First-principles data

According to DFT (PBEsol), Cs2MgPbP2 (space group P-4m2) has a density of states N(E) averaged over approximately EF ± 0.4 eV of 0.216 states/eV per atom.
At the DFT (PBEsol) level, the point defect Zn_In (next to 2 Ca, 8 In and 2 Rh) in CaRhIn4 (space group Pmma) (site fraction 1/16) shows a density of states N(E) averaged over approximately EF ± 0.4 eV of 0.314 states/eV per atom.
At the HSE06+D3(BJ) level, the neutral point defect O_i in TiMo2NbS8 (space group Imm2) (24-atom supercell) shows a density of states N(E) averaged over approximately EF ± 0.4 eV of 0.066 states/eV per atom, a spin polarisation of the electronic states near the Fermi level of -19.35 %, a net magnetic moment of the simulation cell (spin only) of 1.998 μ_B and a maximum site-projected spin moment of 0.462 μ_B.
According to r2SCAN+SOC, the neutral point defect He_i in Ba2CuZn3Sn4 (space group P-4m2) (30-atom supercell) has a density of states N(E) averaged over approximately EF ± 0.4 eV of 0.302 states/eV per atom.
At the mBEEF level, the point defect Pt_Ag in IrAg2Zn8 (space group Immm) (site fraction 1/8) shows a density of states N(E) averaged over approximately EF ± 0.4 eV of 0.254 states/eV per atom.
According to DFT (r2SCAN), the neutral point defect Bi_Fe in Ba3Fe2BiO9 (space group P-3m1) (30-atom supercell) has a density of states N(E) averaged over approximately EF ± 0.4 eV of 0.076 states/eV per atom, a spin polarisation of the electronic states near the Fermi level of 10.83 %, a net magnetic moment of the simulation cell (spin only) of 13 μ_B and a maximum site-projected spin moment of 3.916 μ_B.
According to DFT (r2SCAN), a neutral C vacancy in Nb2CuC (space group P63/mmc) (32-atom cell) has a density of states N(E) averaged over approximately EF ± 0.4 eV of 0.632 states/eV per atom.
At the DFT (r2SCAN) level, Mn substituting for Cr in Ba3Cr2O8 (space group R-3m) (1 in 4) shows a density of states N(E) averaged over approximately EF ± 0.4 eV of 0.303 states/eV per atom, a spin polarisation of the electronic states near the Fermi level of 99.99 %, a net magnetic moment of the simulation cell (spin only) of 5 μ_B and a maximum site-projected spin moment of 1.672 μ_B.
According to r2SCAN+rVV10, TaNb2Mo2W6 (space group Cm) has a density of states N(E) averaged over approximately EF ± 0.4 eV of 0.424 states/eV per atom.
At the DFT (LDA) level, the neutral point defect Vac_Ta in TaPd6Al (space group P4/mmm) (32-atom supercell) shows a density of states N(E) averaged over approximately EF ± 0.4 eV of 0.600 states/eV per atom.
At the DFT (r2SCAN) level, Sc2SbSe (space group Pnma) shows a density of states N(E) averaged over approximately EF ± 0.4 eV of 0.491 states/eV per atom.
According to hybrid DFT (HSE06), Cr3PdN (space group R-3m) (remark: not the ground state; doubtful) has a density of states N(E) averaged over approximately EF ± 0.4 eV of 0.602 states/eV per atom.
According to SCAN+rVV10, HfTiGe (space group P4/nmm) has a density of states N(E) averaged over approximately EF ± 0.4 eV of 0.737 states/eV per atom.
According to BEEF-vdW, Ti3Ag3S8 (space group R-3m) has a density of states N(E) averaged over approximately EF ± 0.4 eV of 0.355 states/eV per atom.
According to MGGAC, the neutral point defect Vac_Y in YMnSi (space group Pnma) (24-atom supercell) has a density of states N(E) averaged over approximately EF ± 0.4 eV of 0.549 states/eV per atom, a spin polarisation of the electronic states near the Fermi level of 4.84 %, a net magnetic moment of the simulation cell (spin only) of 0.569 μ_B and a maximum site-projected spin moment of 4.005 μ_B.
According to hybrid DFT (HSE06), the point defect As_N in MgHf3N (space group Cmcm) (with 25% arsenic) has a density of states N(E) averaged over approximately EF ± 0.4 eV of 0.401 states/eV per atom.
At the hybrid DFT (HSE06) level, the point defect S_O (next to 2 Sb) in Ba3AlSb2O9 (space group P-3m1) (site fraction 1/18) shows a density of states N(E) averaged over approximately EF ± 0.4 eV of 0.056 states/eV per atom.
At the WC level, the neutral point defect Rh_i in La2Rh4AuAs3 (space group P-4m2) (30-atom supercell) (remark: doubtful: the average over energy may be far from the value at the Fermi level itself, and can even change the other way) shows a density of states N(E) averaged over approximately EF ± 0.4 eV of 0.571 states/eV per atom.
According to DFT (r2SCAN), the point defect Hg_Ga in Sc3ZnGa2 (space group P4/mmm) (site fraction 1/8) has a density of states N(E) averaged over approximately EF ± 0.4 eV of 0.561 states/eV per atom.
According to rVV10, the neutral point defect Vac_Hf (site 3 of 3) in Hf3Ta2S2Se8 (space group Cm) (30-atom supercell) (remark: doubtful: it relaxed to a cell whose proportions differ from the given one's by over 8%) has a density of states N(E) averaged over approximately EF ± 0.4 eV of 0.272 states/eV per atom.
At the DFT (r2SCAN) level, Cu6As2PS7 (space group Pm) (large pair separation) shows a density of states N(E) averaged over approximately EF ± 0.4 eV of 0.302 states/eV per atom and a defect pairing energy (negative when pairing is favourable) of -0.100 eV.
According to DFT (r2SCAN), Al5BN3As3 (space group P3m1) has a density of states N(E) averaged over approximately EF ± 0.4 eV of 0.073 states/eV per atom.
According to DFT (PBEsol), the point defect Pt_Ag in Au5Ag (space group P-6m2) (site fraction 1/4) (remark: doubtful) has a density of states N(E) averaged over approximately EF ± 0.4 eV of 0.345 states/eV per atom.
According to DFT (PBEsol), Co4PdPt5Ni2 (space group P1) has a density of states N(E) averaged over approximately EF ± 0.4 eV of 1.161 states/eV per atom, a spin polarisation of the electronic states near the Fermi level of -55.44 %, a maximum site-projected spin moment of 1.963 μ_B and a ΔH_mix relative to Co2Pd3Ni (Cm) and Co2Pt3Ni (Cm) of -6.178 meV atom⁻¹.
At the DFT (r2SCAN) level, Pb7Ga2 (space group P-31m) shows a density of states N(E) averaged over approximately EF ± 0.4 eV of 0.466 states/eV per atom.
According to DFT (PBEsol), a neutral H interstitial in Cu7P (space group Fm-3m) (32-atom cell) has a density of states N(E) averaged over approximately EF ± 0.4 eV of 0.291 states/eV per atom.
According to DFT (LDA), the point defect Zn_Ge in Y5Ge3 (space group P6_3/mcm) (site fraction 1/12) has a density of states N(E) averaged over approximately EF ± 0.4 eV of 0.714 states/eV per atom.
According to HISS, Nb14VSn (space group P4/mmm) has a density of states N(E) averaged over approximately EF ± 0.4 eV of 0.866 states/eV per atom.
At the hybrid DFT (HSE06) level, the neutral point defect Vac_Si (next to 4 Si) in ordered Sn0.5Ge0.125Si0.375 (space group R3m) (32-atom supercell) (remark: doubtful: the average over energy may be far from the value at the Fermi level itself, and can even change the other way) shows a density of states N(E) averaged over approximately EF ± 0.4 eV of 0.174 states/eV per atom.
According to DFT (LDA), the neutral point defect Fe_Ge in Ti6FeGe2 (space group P-62m) (27-atom supercell) has a density of states N(E) averaged over approximately EF ± 0.4 eV of 1.158 states/eV per atom, a spin polarisation of the electronic states near the Fermi level of 2.23 %, a net magnetic moment of the simulation cell (spin only) of 1.325 μ_B and a maximum site-projected spin moment of 1.456 μ_B.
According to DFT (r2SCAN), the neutral point defect B_As in Nb5B2As (space group Fmmm) (32-atom supercell) has a density of states N(E) averaged over approximately EF ± 0.4 eV of 0.308 states/eV per atom.
According to DFT (r2SCAN), the neutral point defect Vac_W (site 1 of 2) in W2Ir5Pt (space group Amm2) (32-atom supercell) has a density of states N(E) averaged over approximately EF ± 0.4 eV of 0.544 states/eV per atom.